DFT results

compound & space group & system & theory & result \\
\hline
Al$_{2}$ScCd & #139 & - & DFT (LDA) & N(E) within ~0.4 eV of E$_{F}$ 0.545 states/eV per atom \\
Ba$_{4}$PtPd$_{2}$ & #122 & Al$_\text{Pt}$ center, 1 in 4 & DFT-HSE06 & substitution energy 2.12 eV \\
Rh$_{2}$AgSi & #123 & Ge$_\text{Si}$ center, 1 in 8 & DFT-PBEsol & N(E) within ~0.4 eV of E$_{F}$ 0.488 states/eV per atom \\
Mg$_{3}$PdAl$_{3}$Ge$_{2}$ (10$\bar{1}$0) surface & #189 & 11.7 Å film & DFT-PBEsol & E$_{vac}$ − E$_{F}$ 3.89 eV \\